First-principles data

r2SCAN predicts that Zr₃ScO₃N₃ in R3̄, no. 148 has a formation energy from the elements of -2.73 eV atom⁻¹.